orthorhombic Cu₅Nb (#65); MACE-MPA-0 (machine-learned potential); formation energy from the elements: 0.11 eV atom⁻¹